Calculated properties

1. α-AlF3(01-12) with a single AlF3 ad-unit, added Al atom (originally bonded to 5 F) carrying 2 CO, 1.92 nm² cell: r2SCAN+rVV10 (remark: a state may be metastable) Bader charge q of the aluminum atom 2.61 e, total Bader charge of the ligands 0.01 e, displacement of the Al atom away from the surface 0.38 Å, shortest Al–surface bond length 1.76 Å, number of remaining Al–surface bonds 2
2. amorphous Al2O3 with 7.2 F per nm², top Al atom (originally bonded to 2 O and 2 F) carrying 3 NMe2 (the surface has 3 F fewer), 1.11 nm² cell: r2SCAN+rVV10 (remark: a state may be metastable; one patch of a glass that a learned potential made; the surface is metastable, as it has a lower form) Bader charge q of the aluminum atom 2.51 e, total Bader charge of the ligands -2.44 e, displacement of the Al atom away from the surface 1.51 Å, shortest Al–surface bond length 1.81 Å, number of remaining Al–surface bonds 1